| Crystal | System | Theory | Remark | Log10 of the equilibrium fractional coverage by the intact molecule, ignoring reactions (250 °C) |
|---|---|---|---|---|
| unpassivated a-Al2O3 slab without adsorbates | bis(ethylcyclopentadienyl)ruthenium adsorbed on a full inhibitor layer of (dimethylamino)trimethylsilane (bound by SiMe3(NMe2) → SiC4H12N* + CH3*; 0.9 per nm²), surface cell area 1.11 nm², p = 10 Pa | transition-state theory on ωB97M-V//r2SCAN+rVV10 | not checked against measurements; one patch of a glass that a learned potential made; with estimated vibrations | -1.8 |
| clean tungsten (110) surface | tetrakis(ethylmethylamido)hafnium adsorbed on a full inhibitor layer of bis(dimethylamino)dimethylsilane (bound by SiMe2(NMe2)2 → SiC4H12N* + C2H6N*; 1.3 per nm²), less one molecule per cell,, surface cell area 1.48 nm², p = 10 Pa | transition-state theory on r2SCAN+rVV10 | not checked against measurements; with estimated vibrations | 0.0 |